First-principles data

optB88-vdW//rev-vdW-DF2 gives (CH3)3CN* → CH3C(CH2)(CH3)N* + H* on Mo(321) (remark: not checked against measurements) a reaction energy (each species adsorbed separately) of -0.62 eV.
rev-vdW-DF2 gives the elementary step *Al(CH3CH(CH2)CH3)2F → *Al(CH3CH(CH2)CH3)F + *CH3CH(CH2)CH3 over the Al-terminated Al3Ti (110) facet (remark: this method puts whole depositions too far uphill) a reaction energy (each species adsorbed separately) of -0.10 eV.
optB88-vdW//r²SCAN+rVV10 gives the reaction SiMe2(NMe2)2 → C6H17N2Si* + H* (by C-H scission; SiMe2(NMe2)2 = bis(dimethylamino)dimethylsilane) on bare (110) face of tungsten (in-plane cell area 1.13 nm²) (remark: not checked against measurements) a reaction energy (from the separated reactants to the adsorbed products) of -1.99 eV.
optB88-vdW//r²SCAN+rVV10 gives the reaction O-H* + Hf(MeCp)2Me(OMe) → O-Hf(MeCp)2(OMe)* + CH4 (Hf(MeCp)2Me(OMe) = methoxo(methyl)bis(methylcyclopentadienyl)hafnium) at a full inhibitor layer of (dimethylamino)trimethylsilane (bound by SiMe3(NMe2) + H* → SiC3H9* + C2H7N; 2.5 per nm²) on amorphous HfO2 with 6.7 OH/nm² (in-plane cell area 1.19 nm²) (remark: not checked against measurements; a surface atom is drawn up, over an unknown barrier; one patch of a glass that a learned potential made) a reaction energy (from the separated reactants to the adsorbed products) of -0.74 eV and a reaction energy (from the separated reactants to the separated products) of -0.92 eV.
r²SCAN+rVV10 gives the reaction SiH2* → SiH* + H* (decomposition of an adsorbed fragment; the group's H moves to a surface Si atom that is bonded to its site) bridging neighbouring atoms of two dimers in one row (Si and Si) on otherwise clean Si(001)-2×1, strained by +1.5% in its plane (2.44 nm² cell) (remark: not checked against measurements; a bare dimer is flat rather than buckled in some state; on this stretched face a flat dimer may be lower) a reaction energy (to the product, at the best site found) of -0.40 eV.
r²SCAN+rVV10//rev-vdW-DF2 gives the reaction Ru(dmpd)2* + H* → Ru(dmpd)* + Hdmpd* on Ru(10-11) (Hdmpd: 2,4-dimethyl-1,3-pentadiene, dmpd: 2,4-dimethylpentadienyl) (remark: this method puts whole depositions too far uphill) a reaction energy (each species adsorbed separately) of -4.11 eV.
rev-vdW-DF2//r²SCAN+rVV10 gives the etch step *PtF4 + *F → PtF5(g) (the Pt is an adatom, and takes F from the terrace) on Pt(111) with 0.9 F per nm² on its terrace (1.07 nm² cell) (remark: not checked against measurements; its electronic state is in doubt; the initial surface has a lower form) a reaction energy (to the adsorbed products, before desorption) of 0.13 eV.
rev-vdW-DF2 gives the reaction NH2* + O* → NH* + OH* on Rh(211) (remark: not checked against measurements) a reaction energy (each species adsorbed separately) of 0.08 eV.
rev-vdW-DF2 predicts that the surface reaction CH2CHCH2(ads) + O(ads) → CH2CCH2(ads) + OH(ads) on Ir(211) (remark: not checked against measurements) has a reaction energy (each species adsorbed separately) of 0.42 eV.
ωB97M-V//r²SCAN+rVV10 predicts that the reaction [C2H3O2]* + Ru(C6H6)(chd) → [C2H3O2]Ru(C6H6)* + chd (Ru(C6H6)(chd) = (benzene)(1,3-cyclohexadiene)ruthenium) at a full inhibitor layer of acetic acid (bound by AcOH + OH* → C2H3O2* + H2O; 0.7 per nm²) on methylated amorphous SiO2 (a model of SiOCH), with 2.8 Si-CH3 and 1.4 OH per nm² (1.45 nm² cell) (remark: not checked against measurements; one patch of a glass that a learned potential made; the separated products may be too high; the slab may have a lower form) has a reaction energy (from the separated reactants to the separated products) of 3.30 eV.
r²SCAN+rVV10 gives the reaction Hf(NMe2)4 → Hf(NMe2)3* + NMe2* (Hf(NMe2)4 = tetrakis(dimethylamido)hafnium) at a full inhibitor layer of butanethiol (bound by BuSH + OH* → C4H9S* + H2O; 4.1 per nm²), less one molecule per cell, on amorphous MoO3 surface bearing 4.1 OH groups per square nanometer, a model of the native oxide on Mo metal (in-plane cell area 1.46 nm²) (remark: not checked against measurements; in the adsorbed product the ligand only bridges to the surface; one patch of a glass that a learned potential made) a reaction energy (from the separated reactants to the adsorbed products) of -0.98 eV.
optB88-vdW//rev-vdW-DF2 gives the reaction AlHBr2* → AlHBr* + Br* on Al-terminated γ-TiAl(110) (remark: this method puts whole depositions too far uphill) a reaction energy (each species adsorbed separately) of 0.26 eV.
r²SCAN+rVV10//rev-vdW-DF2 predicts that the reaction SiH3SiH* → SiH3* + SiH* on Ru/Si-terminated CsCl-type RuSi(110) (remark: not checked against measurements; a bond is so stretched that an adsorbate may be little more than its pieces) has a reaction energy (each species adsorbed separately) of 0.17 eV.
rev-vdW-DF2 predicts that the dissociation of adsorbed SiHOH into adsorbed SiOH and H on Mo/Si-terminated tetragonal MoSi2(110) (remark: not checked against measurements) has a reaction energy (each species adsorbed separately) of 0.16 eV.
r²SCAN+rVV10//rev-vdW-DF2 predicts that the reaction TiI3* → TiI2* + I* on Si-terminated C54-TiSi2(111) (remark: this method puts whole depositions too far uphill) has a reaction energy (each species adsorbed separately) of 0.16 eV.
rev-vdW-DF2 gives the elementary step IrH(PF3)2* → IrH(PF3)* + PF3* on Si-terminated IrSi(011) (b < a < c setting) (remark: this method puts whole depositions too far uphill) a reaction energy (each species adsorbed separately) of 0.04 eV.